DFT results

rev-vdW-DF2 gives Me3Ga adsorbed on adsorbate-free Nb(110) (associative (non-dissociative) adsorption at 0.81 nm⁻²) (remark: at best metastable, as a reacted form is lower in r2SCAN+rVV10) a shortest interfacial Ga-Nb bond, adsorbate Ga to substrate Nb of 2.76 Å.